Computed values

GaAlP<sub>2</sub> (P3m1, #156) was studied in PET-MAD-S 1.6+D3(BJ) (machine-learned potential), where its lowest optical phonon at the zone centre (negative if imaginary) equals 96.04 cm⁻¹.

Within MACE-MPA-0 (machine-learned potential), Ga<sub>2</sub>TaNbO<sub>8</sub> (I-4m2, #119) is found to have a lowest optical phonon at the zone centre (negative if imaginary) of 128.0 cm⁻¹.

Al<sub>3</sub>P<sub>2</sub>As (P3m1, #156) was studied in SevenNet-l3i5 (machine-learned potential), where its lowest optical phonon at the zone centre (negative if imaginary) equals 79.19 cm⁻¹.

Within SevenNet-0+D3(BJ) (machine-learned potential), CdHgTe<sub>2</sub> (P-4m2, #115) (-1% biaxial strain parallel to (100)) is found to have a lowest optical phonon at the zone centre (negative if imaginary) of 16.61 cm⁻¹.

A15 V<sub>3</sub>Si (Pm-3n, #223) (P = 12 GPa) was studied in BLYP, where its lowest optical phonon at the zone centre (negative if imaginary) equals 51.98 cm⁻¹.

Within PET-MAD-S 1.6+D3(BJ) (machine-learned potential), BiAsN2F2 (C2/c) is found to have a lowest optical phonon at the zone centre (negative if imaginary) of 64.45 cm⁻¹.

Ag<sub>6</sub>InSn (P4/mmm, #123) was studied in DFT (LDA), where its lowest optical phonon at the zone centre (negative if imaginary) equals 61.73 cm⁻¹.

Within DFT-PBE, InAlN<sub>2</sub> (Cm, #8) is found to have a lowest optical phonon at the zone centre (negative if imaginary) of 93.36 cm⁻¹.